| formula | space group | system | method | remark | result |
|---|---|---|---|---|---|
| hexagonal V₂SiAs₂S₂ | P6̄m2 | - | LAK | - | enthalpy of formation -0.08 eV per atom |
| Fe2PtAu3Ir2 | Pmmm | - | MACE-MPA-0 (machine-learned potential) | - | Voigt–Reuss–Hill shear modulus 69.88 GPa; polycrystalline Young's modulus (Hill) 187.4 GPa; Poisson's ratio (Voigt–Reuss–Hill average) 0.341; longitudinal wave speed cL in a polycrystal 4.091 km/s; polycrystalline transverse sound velocity 2.011 km/s; θD^el 270.2 K |
| rhombohedral ZnCaGe₂O₆ | R3̄ | - | rigid-ion Morse (force field) | - | incompressibility 116 GPa |
| PbZnTe2 | R-3m | - | DFT (r2SCAN) | - | average DOS within approximately ±0.2 eV of the Fermi level 0.111 states/eV per atom |
| orthorhombic Zn₄CdS₂Se₃ | Imm2 | - | r²SCAN+rVV10 | - | enthalpy of formation -0.86 eV per atom |
| C18H10Cl2 | P-1 | at 2 GPa | rVV10 | without LO-TO splitting | highest-frequency Γ mode without LO–TO splitting 3134 cm⁻¹ |
| monoclinic C₆Br₄O₆Ru₂ | C2/m | +2.4% shear strain between [100] and [010] | r²SCAN+D3(BJ) | - | calculated Eg (direct) 2.620 eV |
| AlAsSe | P21/m | - | TM | - | me* 0.29 m_e |
| Cu4BeZnGe2Se6Te2 | Pm | +0.8% biaxial strain in the (001) plane | DFT (r2SCAN) | - | lattice parameter a 7.001 Å; length of lattice vector b 7.939 Å; c lattice constant 6.941 Å; density 5.525 g/cm^3; ⟨dNN⟩ 2.401 Å; distance from copper to the closest atom in its first coordination shell 2.403 Å |
| monoclinic FeO₂I | C2/m | - | hybrid DFT (HSE06) | - | largest single-site spin moment (m_max) 4.188 μ_B |
| trigonal PbScIO₆ | P312 | - | TASK | - | me* 0.96 m_e |
| tetragonal RbO₄Cl | P4₂/nmc | - | DFT (LDA) | doubtful | direction-averaged hole mass mh (harmonic mean) 2.929 m_e |
| tetragonal Sn₂Zn₃Se₅ | I4/mmm | - | PET-OMat-S (machine-learned potential) | - | mean atomic volume 22.9 Å³ per atom |
| trigonal HfMgF₆ | P3̄1c | - | DFT-PBEsol | doubtful | me* 4.89 m_e |
| ScRh5Sb | P4/mmm | - | PET-MAD-S 1.6 (machine-learned potential) | without LO-TO splitting | highest-frequency Γ mode without LO–TO splitting 248 cm⁻¹ |
| tetragonal AuNi₂Pd₉ | P4/mmm | at 3 GPa | mBEEF | - | average DOS within approximately ±0.4 eV of the Fermi level 1.057 states/eV per atom; spin polarization near EF -43.18 %; largest single-site spin moment (m_max) 1.085 μ_B |
| monoclinic Ti₃ZrS₈ | P2/m | - | r²SCAN+SOC | doubtful: it includes the strain energy of another functional's geometry | energy per atom referenced to the R3̄m atomic arrangement 2.795 meV per atom |
| Y2BiO2 | I4/mmm | +3.6% uniaxial strain along [100] | MACE-MPA-0 (machine-learned potential) | - | mean atomic volume 20.8 Å³ per atom |
| spinel Ni₂GeO₄ | - | +3% uniaxial strain along [110] | DFT (r2SCAN) | - | net magnetization 0.57 Bohr magnetons per atom |
| orthorhombic Ni₇CoB₄ | Amm2 | - | v2-sregTM | - | net magnetization 0.09 Bohr magnetons per atom |
| orthorhombic Al₅ReMn₂ | Amm2 | - | SevenNet-l3i5 (machine-learned potential) | without LO-TO splitting | highest-frequency Γ mode without LO–TO splitting 379 cm⁻¹ |
| tetragonal TaScCa₂O₆ | P4/mmm | - | DFT-PBEsol | - | density 5.212 g/cm^3; ⟨dNN⟩ 2.102 Å; lattice parameter a 3.987 Å; c lattice constant 8.060 Å; ⟨d⟩ from the Ca site to its 12 NNs 2.846 Å |
| Ba2SnI6 | R-3m | on the lattice of Sr2SnI6 | r²SCAN+rVV10 | - | ⟨dNN⟩ 3.319 Å; ⟨d⟩ from the Ba site to its 6 NNs 3.377 Å |
| PdHF6 | C2/m | +1.5% biaxial strain in the (001) plane | DFT (r2SCAN) | doubtful: the average over energy may be far from the value at the Fermi level itself, and can even change the other way | average DOS within approximately ±0.2 eV of the Fermi level 0.677 states/eV per atom |